Simulation summary

## ScCuOS (P4/nmm, No. 129), (100) surface, 10.8 Å thick layer
r2SCAN meta-GGA results
remark: doubtful: the cells may differ in a second way, such as a distortion that only some of them made, so their differences needn't come from the stated change
ionization energy: 4.2 eV

## Hf4SSe6Te (Cm, No. 8), free-standing 2D crystal, layer number N = 1
optB88-vdW results
remark: doubtful
ionization energy: 5.5 eV

## Pb2SnS2Te (P-3m1, No. 164), (10-10) surface, 7.4 Å thick layer
HSE06 hybrid DFT results
ionization energy: 5.5 eV

## SrS (strontium monosulfide), thin (001)-oriented layer, thickness ≈ 15 Å, Pb substituted for the outermost Sr
BLYP results
ionization energy: 4.4 eV

## NaTaN2 (sodium tantalum nitride) (I-42d, No. 122), (110) surface, 3.8 Å thick layer
DFT (PBEsol) results
ionization energy: 4.0 eV

## Tl2PdClBr3 (Amm2), (010) surface, 15.2 Å film
r2SCAN meta-GGA results
ionization energy: 5.3 eV

## Pb3S2Se (C2/c), (010) surface, 12.7 Å film
GAM results
ionization energy: 4.5 eV

## Tl2ZnF4 (I4/mmm), (100) surface, 4.1 Å film
HISS results
ionization energy: 7.9 eV

## PtSSe, free-standing 2D crystal
HSE06 hybrid DFT results
ionization energy: 6.4 eV

## CsBr3 (caesium tribromide) (R-3m, No. 166), (11-20) surface, 9.6 Å thick layer
HSE06 hybrid DFT results
ionization energy: 7.0 eV

## AsNbO4 (P-1, No. 2), free-standing 2D crystal, 2-layer
DFT-LDA results
ionization energy: 6.5 eV

## Al2MoO6 (aluminum molybdenum oxide) (P42/mnm, No. 136), (100) surface, 9.0 Å thick layer
MS1 results
ionization energy: 7.4 eV

## HfZr3S8 (P2/m), sheet, 1 layer
r²SCAN+D3(BJ) results
ionization energy: 6.8 eV

## scheelite-type CsTcO4 (I41/a), (001) surface, 13.9 Å film
r2SCAN meta-GGA results
ionization energy: 7.6 eV

## SnGeS3 (P21/c, No. 14), free-standing 2D crystal, 2-layer
HSE06@PBE results
ionization energy: 5.9 eV

## Cd5S4Se (R-3m, No. 166), (11-20) surface, 3.8 Å thick layer
vdW-DF results
ionization energy: 5.3 eV